Relaxed structures from a DFT study of SiH3SiHSiH3 adsorbed on Si-terminated C54-TiSi2(111) precovered with 5.9 I per nm²

They can include metastable forms and reference structures, such as a clean host or a free molecule. Learned potentials proposed many of the starting structures, and made any amorphous part.

A slab (H7I8Si51Ti24), relaxed in rev-vdW-DF2 with the first 30 atoms held:
90
Lattice="11.8869 0 0 -3.2621 11.4608 0 0 0 25" pbc="T T F"
Si 0.07 2.651 6
Si 6.014 2.651 6
Si 2.945 6.471 6
Si 8.889 6.471 6
Si -0.123 10.292 6
Si 5.82 10.292 6
Si 3.042 1.896 6.934
Si 8.986 1.896 6.934
Si -0.026 5.716 6.934
Si 5.917 5.716 6.934
Si 2.849 9.536 6.934
Si 8.792 9.536 6.934
Ti 5.072 0.384 7.256
Ti 11.016 0.384 7.256
Ti 2.004 4.204 7.256
Ti 7.947 4.204 7.256
Ti -1.065 8.024 7.256
Ti 4.879 8.024 7.256
Ti -0.968 3.448 8.19
Ti 4.975 3.448 8.19
Ti 1.907 7.269 8.19
Ti 7.85 7.269 8.19
Ti -1.162 11.089 8.19
Ti 4.782 11.089 8.19
Si 1.062 1.936 8.512
Si 7.005 1.936 8.512
Si 3.937 5.757 8.512
Si 9.88 5.757 8.512
Si 0.868 9.577 8.512
Si 6.812 9.577 8.512
Si 3.982 1.211 9.442
Si 9.908 1.208 9.435
Si 0.902 5.038 9.43
Si 6.856 5.035 9.433
Si -2.159 8.86 9.438
Si 3.772 8.856 9.433
Si 2.88 3.473 9.707
Si 8.872 3.45 9.711
Si -0.142 7.28 9.723
Si 5.749 7.294 9.704
Si 2.744 11.095 9.729
Si 8.63 11.118 9.71
Si 5.941 2.715 10.494
Si 8.81 6.55 10.492
Si -0.205 10.36 10.499
Si -0.009 2.659 10.639
Si 2.859 6.475 10.636
Si 5.731 10.288 10.68
Ti 7.93 1.129 11.111
Ti 2.035 1.161 11.095
Ti -1.099 4.955 11.084
Ti 4.91 4.973 11.083
Ti 1.791 8.779 11.111
Ti 7.785 8.807 11.111
Ti 7.879 4.233 11.937
Ti 5.01 0.404 11.965
Ti 10.908 0.369 11.981
Ti 1.911 4.205 11.973
Ti 4.759 7.996 11.978
Ti -1.148 8.062 11.961
Si 0.776 6.464 12.141
Si 3.912 2.691 12.206
Si 9.822 2.654 12.153
Si 6.79 6.514 12.177
Si 3.715 10.297 12.203
Si -2.214 10.357 12.201
Si 6.272 2.447 12.829
Si 9.145 6.251 12.83
Si 0.138 10.079 12.847
Si -0.036 3.097 13.235
Si 2.792 6.888 13.235
Si 5.749 10.701 13.353
I 0.31 0.034 14.592
I 3.229 3.777 14.567
I 5.961 7.388 14.576
I 7.51 3.642 14.779
I -1.666 7.5 14.818
I 1.243 11.288 14.856
I -0.577 3.645 15.682
I 2.168 7.315 15.687
Si 5.302 10.629 15.748
H 4.161 9.656 15.836
H 7.993 8.941 16.655
H 6.456 1.453 16.837
Si 7.806 0.898 17.159
Si 6.953 9.834 17.241
H 8.779 2.016 17.327
H 7.635 11.005 17.877
H 6.23 9.076 18.313
H 7.688 0.184 18.474

A slab (H7I8Si51Ti24), relaxed in rev-vdW-DF2 with the first 30 atoms held:
90
Lattice="11.8869 0 0 -3.2621 11.4608 0 0 0 25" pbc="T T F"
Si 0.07 2.651 6
Si 6.014 2.651 6
Si 2.945 6.471 6
Si 8.889 6.471 6
Si -0.123 10.292 6
Si 5.82 10.292 6
Si 3.042 1.896 6.934
Si 8.986 1.896 6.934
Si -0.026 5.716 6.934
Si 5.917 5.716 6.934
Si 2.849 9.536 6.934
Si 8.792 9.536 6.934
Ti 5.072 0.384 7.256
Ti 11.016 0.384 7.256
Ti 2.004 4.204 7.256
Ti 7.947 4.204 7.256
Ti -1.065 8.024 7.256
Ti 4.879 8.024 7.256
Ti -0.968 3.448 8.19
Ti 4.975 3.448 8.19
Ti 1.907 7.269 8.19
Ti 7.85 7.269 8.19
Ti -1.162 11.089 8.19
Ti 4.782 11.089 8.19
Si 1.062 1.936 8.512
Si 7.005 1.936 8.512
Si 3.937 5.757 8.512
Si 9.88 5.757 8.512
Si 0.868 9.577 8.512
Si 6.812 9.577 8.512
Si 3.989 1.231 9.445
Si 0.892 5.036 9.414
Si 6.839 5.046 9.437
Si -2.167 8.865 9.409
Si 9.887 1.229 9.46
Si 3.809 8.851 9.457
Si 2.914 3.475 9.721
Si 8.852 3.495 9.723
Si -0.178 7.274 9.712
Si 5.811 7.293 9.741
Si 2.72 11.111 9.706
Si 8.631 11.128 9.71
Si -0.013 2.722 10.524
Si 2.843 6.509 10.511
Si -0.19 10.4 10.496
Si 5.931 2.692 10.578
Si 8.768 6.487 10.578
Si 5.742 10.342 10.657
Ti 1.751 8.767 11.045
Ti 2.017 1.181 11.087
Ti -1.053 4.998 11.086
Ti 4.885 4.994 11.141
Ti 7.799 8.802 11.087
Ti 7.941 1.171 11.258
Ti 4.969 0.399 11.949
Ti 10.916 0.328 12.05
Ti 1.914 4.165 11.986
Ti 7.853 4.216 12.005
Ti -1.122 7.999 11.992
Ti 4.763 8.023 11.979
Si 3.665 10.28 12.025
Si 9.919 2.762 12.1
Si -2.156 10.32 12.08
Si 3.935 2.693 12.246
Si 0.856 6.484 12.215
Si 6.793 6.543 12.204
Si 0.139 10.016 12.835
Si 0.28 2.502 12.924
Si 3.139 6.242 12.881
Si 9.113 6.42 13.031
Si 6.206 2.53 13.1
Si 6.458 9.422 13.235
H 7.9 3.907 13.945
I 8.837 0.388 14.025
I 0.627 0.477 14.687
I 2.877 3.764 14.754
Si 8.783 4.919 14.779
I -0.276 7.379 14.8
I 1.321 11.112 14.804
I 3.867 7.666 14.89
H -0.078 3.741 15.113
I 7.463 8.825 15.483
I 6.355 2.412 15.787
Si 10.539 3.826 15.892
H 10.121 2.453 16.31
H 6.147 5.86 16.566
Si 7.59 5.533 16.731
H -1.102 4.652 17.114
H 8.339 6.683 17.328
H 7.767 4.394 17.684

A slab (H7I8Si51Ti24), relaxed in rev-vdW-DF2 with the first 30 atoms held:
90
Lattice="11.8869 0 0 -3.2621 11.4608 0 0 0 25" pbc="T T F"
Si 0.07 2.651 6
Si 6.014 2.651 6
Si 2.945 6.471 6
Si 8.889 6.471 6
Si -0.123 10.292 6
Si 5.82 10.292 6
Si 3.042 1.896 6.934
Si 8.986 1.896 6.934
Si -0.026 5.716 6.934
Si 5.917 5.716 6.934
Si 2.849 9.536 6.934
Si 8.792 9.536 6.934
Ti 5.072 0.384 7.256
Ti 11.016 0.384 7.256
Ti 2.004 4.204 7.256
Ti 7.947 4.204 7.256
Ti -1.065 8.024 7.256
Ti 4.879 8.024 7.256
Ti -0.968 3.448 8.19
Ti 4.975 3.448 8.19
Ti 1.907 7.269 8.19
Ti 7.85 7.269 8.19
Ti -1.162 11.089 8.19
Ti 4.782 11.089 8.19
Si 1.062 1.936 8.512
Si 7.005 1.936 8.512
Si 3.937 5.757 8.512
Si 9.88 5.757 8.512
Si 0.868 9.577 8.512
Si 6.812 9.577 8.512
Si 3.982 1.239 9.437
Si 9.893 1.221 9.449
Si 0.881 5.02 9.415
Si 6.835 5.029 9.434
Si -2.149 8.857 9.431
Si 3.809 8.837 9.464
Si 2.891 3.472 9.713
Si 8.849 3.486 9.715
Si -0.171 7.259 9.696
Si 2.713 11.114 9.684
Si 8.636 11.133 9.719
Si 5.808 7.297 9.762
Si 5.945 2.711 10.548
Si 2.826 6.497 10.539
Si 8.722 6.494 10.489
Si -0.187 10.397 10.491
Si 0.017 2.674 10.646
Si 5.777 10.334 10.673
Ti 1.733 8.762 11.027
Ti 2.046 1.161 11.106
Ti -1.104 5 11.066
Ti 7.818 8.806 11.133
Ti 7.94 1.166 11.206
Ti 4.891 5.002 11.164
Ti 4.979 0.405 11.935
Ti 10.93 0.384 12.016
Si 9.879 2.754 12.047
Ti 1.857 4.132 11.98
Ti 7.886 4.266 11.99
Ti -1.056 8.05 11.961
Ti 4.68 7.979 11.974
Si 3.667 10.278 11.97
Si 0.852 6.454 12.129
Si -2.169 10.316 12.126
Si 3.901 2.695 12.2
Si 6.73 6.582 12.305
Si 9.072 6.453 12.842
Si 0.212 10.068 12.818
Si 6.194 2.462 12.939
Si 3.151 6.099 12.912
Si -0.079 3.099 13.294
Si 6.439 9.235 13.276
I 8.827 0.377 13.89
H 8.421 3.988 14.02
I 0.761 0.282 14.415
Si 7.176 3.46 14.814
I 3.058 3.724 14.764
I -1.256 7.428 14.827
I 3.3 7.879 14.765
I 1.503 11.325 14.843
H 5.654 6.258 14.972
I -0.778 3.529 15.742
I 7.063 9 15.718
Si 6.293 5.313 15.918
H 7.485 5.931 16.574
H 8.695 1.148 16.773
Si 7.733 2.282 16.794
H 5.335 4.878 16.979
H 6.393 1.784 17.244
H 8.185 3.322 17.768

A slab (H7I8Si51Ti24), relaxed in rev-vdW-DF2 with the first 30 atoms held:
90
Lattice="11.8869 0 0 -3.2621 11.4608 0 0 0 25" pbc="T T F"
Si 0.07 2.651 6
Si 6.014 2.651 6
Si 2.945 6.471 6
Si 8.889 6.471 6
Si -0.123 10.292 6
Si 5.82 10.292 6
Si 3.042 1.896 6.934
Si 8.986 1.896 6.934
Si -0.026 5.716 6.934
Si 5.917 5.716 6.934
Si 2.849 9.536 6.934
Si 8.792 9.536 6.934
Ti 5.072 0.384 7.256
Ti 11.016 0.384 7.256
Ti 2.004 4.204 7.256
Ti 7.947 4.204 7.256
Ti -1.065 8.024 7.256
Ti 4.879 8.024 7.256
Ti -0.968 3.448 8.19
Ti 4.975 3.448 8.19
Ti 1.907 7.269 8.19
Ti 7.85 7.269 8.19
Ti -1.162 11.089 8.19
Ti 4.782 11.089 8.19
Si 1.062 1.936 8.512
Si 7.005 1.936 8.512
Si 3.937 5.757 8.512
Si 9.88 5.757 8.512
Si 0.868 9.577 8.512
Si 6.812 9.577 8.512
Si 3.982 1.238 9.437
Si 9.893 1.221 9.45
Si 0.881 5.02 9.415
Si 6.835 5.028 9.434
Si -2.149 8.857 9.43
Si 3.809 8.837 9.464
Si 2.891 3.472 9.712
Si 8.849 3.486 9.715
Si -0.171 7.259 9.695
Si 2.713 11.114 9.684
Si 8.637 11.133 9.719
Si 5.808 7.297 9.762
Si 5.946 2.711 10.548
Si 2.826 6.496 10.539
Si 8.722 6.493 10.488
Si -0.188 10.396 10.491
Si 0.017 2.674 10.647
Si 5.777 10.333 10.673
Ti 1.732 8.761 11.028
Ti 2.047 1.16 11.106
Ti -1.104 4.999 11.066
Ti 7.818 8.805 11.134
Ti 7.941 1.165 11.206
Ti 4.891 5.002 11.164
Ti 4.979 0.405 11.934
Ti 10.93 0.384 12.016
Si 9.879 2.754 12.046
Ti 1.858 4.132 11.979
Ti 7.885 4.267 11.99
Ti 4.679 7.979 11.974
Ti -1.056 8.05 11.961
Si 3.667 10.278 11.97
Si 0.851 6.453 12.128
Si -2.17 10.317 12.128
Si 3.901 2.694 12.201
Si 6.728 6.581 12.306
Si 9.071 6.455 12.841
Si 0.21 10.071 12.817
Si 6.195 2.463 12.94
Si 3.149 6.101 12.911
Si -0.081 3.102 13.294
Si 6.44 9.232 13.276
I 8.827 0.377 13.89
H 8.421 3.994 14.024
I 0.759 0.281 14.417
Si 7.178 3.459 14.816
I 3.056 3.722 14.762
I -1.255 7.43 14.826
I 3.296 7.887 14.76
I 1.5 11.328 14.842
H 5.638 6.247 14.988
I -0.777 3.533 15.743
I 7.061 8.995 15.717
Si 6.285 5.302 15.928
H 7.469 5.927 16.591
H 8.719 1.153 16.769
Si 7.738 2.27 16.791
H 5.328 4.853 16.985
H 6.404 1.748 17.231
H 8.167 3.312 17.774

A slab (H7I8Si51Ti24), relaxed in rev-vdW-DF2 with the first 30 atoms held:
90
Lattice="11.8869 0 0 -3.2621 11.4608 0 0 0 25" pbc="T T F"
Si 0.07 2.651 6
Si 6.014 2.651 6
Si 2.945 6.471 6
Si 8.889 6.471 6
Si -0.123 10.292 6
Si 5.82 10.292 6
Si 3.042 1.896 6.934
Si 8.986 1.896 6.934
Si -0.026 5.716 6.934
Si 5.917 5.716 6.934
Si 2.849 9.536 6.934
Si 8.792 9.536 6.934
Ti 5.072 0.384 7.256
Ti 11.016 0.384 7.256
Ti 2.004 4.204 7.256
Ti 7.947 4.204 7.256
Ti -1.065 8.024 7.256
Ti 4.879 8.024 7.256
Ti -0.968 3.448 8.19
Ti 4.975 3.448 8.19
Ti 1.907 7.269 8.19
Ti 7.85 7.269 8.19
Ti -1.162 11.089 8.19
Ti 4.782 11.089 8.19
Si 1.062 1.936 8.512
Si 7.005 1.936 8.512
Si 3.937 5.757 8.512
Si 9.88 5.757 8.512
Si 0.868 9.577 8.512
Si 6.812 9.577 8.512
Si 3.972 1.204 9.415
Si 9.916 1.211 9.444
Si 0.914 5.04 9.446
Si 6.852 5.042 9.449
Si 3.773 8.847 9.426
Si -2.176 8.855 9.433
Si 2.93 3.445 9.727
Si 8.84 3.491 9.69
Si -0.187 7.288 9.717
Si 5.797 7.275 9.716
Si 2.687 11.101 9.716
Si 8.675 11.1 9.719
Si 0.055 2.764 10.543
Si 2.867 6.526 10.494
Si 5.685 10.36 10.497
Si 5.897 2.7 10.582
Si -0.2 10.276 10.624
Si 8.819 6.516 10.685
Ti 2.022 1.121 11.092
Ti 7.904 1.171 11.128
Ti -1.065 4.97 11.11
Ti 4.855 4.969 11.099
Ti 1.851 8.772 11.095
Ti 7.682 8.807 11.064
Ti 7.892 4.221 11.932
Ti 4.784 8.03 11.95
Ti 4.958 0.328 11.997
Ti 10.925 0.381 11.969
Si 9.892 2.614 11.972
Ti 1.965 4.182 11.98
Ti -1.137 8.068 11.982
Si -2.311 10.274 12.124
Si 3.956 2.666 12.202
Si 0.825 6.477 12.187
Si 6.789 6.481 12.181
Si 3.711 10.32 12.229
Si 3.186 6.249 12.837
Si 6.054 10.046 12.839
Si 0.437 2.272 12.858
Si 6.259 2.41 13.031
Si -0.287 10.668 13.215
Si 8.688 7.28 13.302
I 9.854 4.462 13.977
I 0.179 7.596 14.567
I 2.779 11.209 14.734
I 1.457 3.592 14.834
I 4.407 7.377 14.844
I 7.028 11.363 14.824
H 6.779 4.892 14.954
Si 6.544 3.431 15.21
I -1.006 11.102 15.646
I 8.219 7.633 15.78
H 9.554 2.496 16.35
H 3.911 2.085 16.565
H 3.824 4.536 16.558
Si 4.705 3.338 16.692
Si 8.147 2.711 16.789
H 7.644 1.449 17.415
H 8.142 3.796 17.821
H 5.316 3.379 18.058

A slab (I8Si48Ti24), relaxed in rev-vdW-DF2 with the first 30 atoms held:
80
Lattice="11.8869 0 0 -3.2621 11.4608 0 0 0 25" pbc="T T F"
Si 0.07 2.651 6
Si 6.014 2.651 6
Si 2.945 6.471 6
Si 8.889 6.471 6
Si -0.123 10.292 6
Si 5.82 10.292 6
Si 3.042 1.896 6.934
Si 8.986 1.896 6.934
Si -0.026 5.716 6.934
Si 5.917 5.716 6.934
Si 2.849 9.536 6.934
Si 8.792 9.536 6.934
Ti 5.072 0.384 7.256
Ti 11.016 0.384 7.256
Ti 2.004 4.204 7.256
Ti 7.947 4.204 7.256
Ti -1.065 8.024 7.256
Ti 4.879 8.024 7.256
Ti -0.968 3.448 8.19
Ti 4.975 3.448 8.19
Ti 1.907 7.269 8.19
Ti 7.85 7.269 8.19
Ti -1.162 11.089 8.19
Ti 4.782 11.089 8.19
Si 1.062 1.936 8.512
Si 7.005 1.936 8.512
Si 3.937 5.757 8.512
Si 9.88 5.757 8.512
Si 0.868 9.577 8.512
Si 6.812 9.577 8.512
Si 3.993 1.234 9.45
Si 0.88 5.012 9.421
Si 6.851 5.024 9.444
Si -2.159 8.862 9.428
Si 9.89 1.22 9.455
Si 3.816 8.841 9.471
Si 2.891 3.468 9.741
Si 8.859 3.48 9.684
Si -0.178 7.262 9.697
Si 2.714 11.106 9.692
Si 8.631 11.138 9.73
Si 5.812 7.289 9.76
Si 5.919 2.669 10.52
Si 2.827 6.502 10.517
Si 8.735 6.509 10.5
Si -0.195 10.389 10.493
Si 0.007 2.666 10.658
Si 5.761 10.352 10.671
Ti 1.738 8.767 11.036
Ti 2.047 1.159 11.107
Ti -1.105 4.997 11.061
Ti 7.801 8.82 11.127
Ti 7.937 1.172 11.205
Ti 4.883 4.988 11.159
Ti 4.985 0.419 11.933
Ti 7.84 4.288 11.855
Ti 10.905 0.397 12.037
Ti 1.837 4.147 12.002
Ti 4.706 7.999 11.979
Ti -1.084 8.052 11.97
Si 3.666 10.282 12.015
Si 9.831 2.772 12.053
Si 0.834 6.472 12.133
Si -2.181 10.322 12.147
Si 3.833 2.676 12.331
Si 6.731 6.577 12.269
Si 0.212 10.077 12.822
Si 6.173 2.682 12.869
Si 3.111 6.173 12.877
Si 9.071 6.391 12.861
Si -0.141 3.147 13.298
Si 6.417 9.345 13.278
I 8.826 0.407 14.023
I 0.747 0.27 14.416
I 2.966 3.559 14.763
I -1.073 7.42 14.8
I 1.554 11.243 14.845
I 3.616 7.651 14.885
I 7.208 8.744 15.602
I -0.944 3.512 15.708
